Simulation summary

1. TaPd$_{5}$ (space group Cmmm): PBEsol+DMFT maximum dynamically screened moment of a d shell in the paramagnetic state 0.011 μ_B, largest instantaneous d-electron local moment 0.748 μ_B, quasiparticle mass enhancement factor m*/m$_{b}$ 1.024